one H2O molecule on free-standing monolayer 1H-MoS2 with one Mo vacancy / rev-vdW-DF2 on r2SCAN+rVV10 geometries (remark: r2SCAN+rVV10 missed its lab check on the few such cases measured) / E_ads (physisorption, negative = bound) -0.171 eV
atomic H on the Al(111) surface, 2.0 H atoms/nm², most stable site / r2SCAN+rVV10 on rescaled rev-vdW-DF2 geometries (remark: the same calculation in rev-vdW-DF2 missed its lab check on pure metals) / adsorption energy of H relative to ½ H₂(g) (negative = exothermic) 0.21 eV
AlMe2Cl adsorbed on chlorinated monoclinic HfO2(-111), with 2.3 terminal Cl and 6.9 bridging Cl per nm², coverage 0.76 × 10¹⁴ cm⁻², molecular state / ωB97M-V//r2SCAN+rVV10 (remark: not checked against measurements) / E_ads (vs. ½ [AlMe2Cl]2) -0.15 eV
one molecule of Cl₂ on a suspended monolayer h-BN membrane lacking one nitrogen atom and the three atoms bonded to it (all 6 pore-rim atoms replaced by oxygen) / rev-vdW-DF2 on r2SCAN+rVV10 geometries (remark: r2SCAN+rVV10 missed its lab check on the few such cases measured) / E_ads (physisorption, negative = bound) -0.265 eV / ΔE (in-pore well, vs. free gas) 1.26 eV
AlCl₃ on 4H-SiC(0001) terminated by one OH group per surface Si atom, coverage 1.02 × 10¹⁴ cm⁻², molecular state / r2SCAN+rVV10 (remark: not checked against measurements; an idealized termination) / energy of adsorption from half an isolated Al₂Cl₆ molecule -1.05 eV
atomic H on the ferromagnetic Ni(111) surface, most favorable site, 2.1 H atoms nm⁻² / rev-vdW-DF2 (remark: this method missed its lab check on pure metals) / adsorption energy of H relative to ½ H₂(g) (negative = exothermic) -0.54 eV
AlMe2Cl adsorbed on Si(100)-(2×1), with one F on each dimer atom, coverage 0.85 per nm², intact / RPBE-D3//r2SCAN+rVV10 (remark: not checked against measurements; at best metastable, as a reacted form is lower in r2SCAN+rVV10) / E_ads (vs. ½ [AlMe2Cl]2) 0.04 eV
clean alpha-phase MoO₃(010) substrate after AlCl₃ adsorption, coverage 0.77 × 10¹⁴ cm⁻², molecular state / r2SCAN+rVV10 (remark: not checked against measurements) / energy of adsorption from half an isolated Al₂Cl₆ molecule -0.38 eV
atomic P on the Al-terminated θ-CuAl2(001) surface, most favorable site, 1.4 P atoms nm⁻² / rev-vdW-DF2 (remark: this method missed its lab check on pure metals) / binding energy of P to the surface with respect to gaseous PH₃ minus 3/2 H₂ (negative when exothermic) -1.44 eV
2×2-reconstructed GaP(001) covered with adsorbed hydrogen, reaction GaCl(g) → GaCl* (adsorption of a growth species), one H on each dimer, 1.18 nm² cell / r2SCAN+rVV10 (remark: not checked against measurements) / adsorption energy (negative if bound) -0.77 eV
adatom of nitrogen on the (111)-oriented platinum surface, most favorable site, 2.1 N atoms nm⁻² / r2SCAN+rVV10 on rescaled rev-vdW-DF2 geometries (remark: the same calculation in rev-vdW-DF2 missed its lab check on pure metals) / binding energy of N to the surface with respect to gaseous NH₃ minus 3/2 H₂ (negative when exothermic) 1.08 eV
AlN(0001) 2×2 (N adatoms, H-covered), reaction GaH(g) → GaH* (adsorption of a growth species), slab model with a 1.00 nm² lateral cell / ωB97M-V//r2SCAN+rVV10 (remark: not checked against measurements; a bond of the slab itself opens) / adsorbate binding energy Eb (negative if bound) -1.86 eV
AlMe2Cl adsorbed on fluorinated bixbyite Y2O3(111), with 9.3 F per nm², coverage 0.52 per nm², intact / r2SCAN+rVV10 (remark: not checked against measurements; one of several forms of this termination) / E_ads (vs. ½ [AlMe2Cl]2) -1.94 eV
one Ar atom on free-standing monolayer h-BN with a single B vacancy / RPBE-D3(0) on r2SCAN+rVV10 geometries (remark: r2SCAN+rVV10 missed its lab check on the few such cases measured) / E_ads (physisorption, negative = bound) -0.101 eV
one Ne atom + pristine 1L-MoS₂ (1H phase, no substrate) / RPBE-D3(0) on r2SCAN+rVV10 geometries (remark: r2SCAN+rVV10 missed its lab check on the few such cases measured) / E_ads (physisorption, negative = bound) -0.038 eV / ΔE (in-pore well, vs. free gas) 8.57 eV
H-covered GaN(000-1), reaction GaCH3(g) → GaCH3* (adsorption of a growth species), H on three top atoms in four, 1.05 nm² cell / HSE06-D3(BJ)//r2SCAN+rVV10 (remark: not checked against measurements) / adsorbate binding energy Eb (negative if bound) -1.42 eV
AlMe3 adsorbed on TiN(111), with a full layer of NH in the places of the next N, coverage 1.08 × 10¹⁴ cm⁻², molecular state / rev-vdW-DF2 (remark: not checked against measurements; an idealized termination) / adsorption energy with respect to half a free trimethylaluminium dimer -0.36 eV
P* on Ni/Si-terminated NiSi(111), axes b < a < c, 1.3 P atoms/nm², most stable site / r2SCAN+rVV10 on rescaled rev-vdW-DF2 geometries (remark: the same calculation in rev-vdW-DF2 missed its lab check on pure metals) / binding energy of P to the surface with respect to gaseous PH₃ minus 3/2 H₂ (negative when exothermic) -1.30 eV
clean Si(001)-(2×1) with a top layer of As, reaction InCH3(g) → InCH3* (adsorption of a growth species), slab model with a 2.36 nm² lateral cell / r2SCAN+rVV10 (remark: not checked against measurements) / adsorbate binding energy Eb (negative if bound) -1.22 eV
AlMe3 adsorbed on Cu(100), with half a layer of Cl in fourfold hollows (c(2×2)), coverage 0.99 × 10¹⁴ cm⁻², molecular state / r2SCAN+rVV10 (remark: not checked against measurements) / adsorption energy with respect to half a free trimethylaluminium dimer 0.05 eV
adatom of nitrogen on the (110)-oriented molybdenum surface, most favorable site, 1.8 N atoms nm⁻² / BEEF-vdW on rescaled rev-vdW-DF2 geometries (remark: the same calculation in rev-vdW-DF2 missed its lab check on pure metals) / binding energy of N to the surface with respect to gaseous NH₃ minus 3/2 H₂ (negative when exothermic) -0.85 eV
AlMe3 adsorbed on amorphous SiO2 with 4.1 Si-CH3 per nm², coverage 0.69 per nm², intact / rev-vdW-DF2//r2SCAN+rVV10 (remark: not checked against measurements; one small patch, and a learned potential made the glass; at best metastable, as a reacted form is lower in r2SCAN+rVV10) / adsorption energy with respect to half a free trimethylaluminium dimer -0.26 eV
clean InN(10-10), reaction GaCH3(g) → GaCH3* (adsorption of a growth species), 1.61 nm² cell / rev-vdW-DF2//r2SCAN+rVV10 (remark: not checked against measurements) / adsorbate binding energy Eb (negative if bound) -2.63 eV
one HCl molecule interacting with a free-standing graphene sheet with a ring hexavacancy whose 6 edge atoms are each bonded to one H atom / RPBE-D3(0) on r2SCAN+rVV10 geometries (remark: r2SCAN+rVV10 missed its lab check on the few such cases measured) / E_ads (physisorption, negative = bound) -0.267 eV
adatom of carbon on the (100)-oriented iridium surface, most favorable site, 1.7 C atoms nm⁻² / r2SCAN+rVV10 on rescaled rev-vdW-DF2 geometries (remark: the same calculation in rev-vdW-DF2 missed its lab check on pure metals; the real surface reconstructs, unlike this one) / energy change for decomposition of gaseous CH₄ into adsorbed C and 2 H₂(g) (negative if energy is released) 0.96 eV
clean Si(001)-2×1, with its top layer of Ge, reaction GaCH3(g) → GaCH3* (adsorption of a growth species), 2.36 nm² cell / r2SCAN+rVV10 (remark: not checked against measurements) / adsorption energy (negative if bound) -2.30 eV
Al(CH3)3 on a clean InAs(110) slab, coverage 0.64 × 10¹⁴ cm⁻², molecular state / RPBE-D3//r2SCAN+rVV10 (remark: the same calculation in r2SCAN+rVV10 missed its lab check) / adsorption energy with respect to half a free trimethylaluminium dimer -0.56 eV
atomic F on the Si-terminated tetragonal WSi2(112) surface, most favorable site, 1.2 F atoms nm⁻² / r2SCAN+rVV10 on rescaled rev-vdW-DF2 geometries (remark: the same calculation in rev-vdW-DF2 missed its lab check on pure metals) / adsorption energy (F taken from gaseous HF minus ½ H2, negative if exothermic) -2.01 eV
atomic C adsorbate on the Si-terminated CoSi₂ (111) facet, most favorable site, 2.0 C atoms nm⁻² / BEEF-vdW on rescaled rev-vdW-DF2 geometries (remark: the same calculation in rev-vdW-DF2 missed its lab check on pure metals; the thin clean slab is slightly more stable with its upper planes slid) / energy change for decomposition of gaseous CH₄ into adsorbed C and 2 H₂(g) (negative if energy is released) 3.27 eV
AlMe2Cl adsorbed on W(110), with half a layer of O in threefold hollows (2×1), coverage 0.88 × 10¹⁴ cm⁻², molecular state / r2SCAN+rVV10 (remark: not checked against measurements; at best metastable, as a reacted form is lower in r2SCAN+rVV10) / E_ads (vs. ½ [AlMe2Cl]2) -1.19 eV
AlCl3 adsorbed on hydroxylated wurtzite ZnO(10-10), with 3.0 terminal OH, 3.0 bridging OH and 3.0 H2O per nm², coverage 0.75 per nm², intact / rev-vdW-DF2//r2SCAN+rVV10 (remark: not checked against measurements; a bond of the surface opens) / energy of adsorption from half an isolated Al₂Cl₆ molecule -1.60 eV
atomic C adsorbate on the Si-terminated PtSi (011) facet, axes b < a < c, 1.3 C atoms/nm², most stable site / r2SCAN+rVV10 on rescaled rev-vdW-DF2 geometries (remark: the same calculation in rev-vdW-DF2 missed its lab check on pure metals) / energy change for decomposition of gaseous CH₄ into adsorbed C and 2 H₂(g) (negative if energy is released) 3.50 eV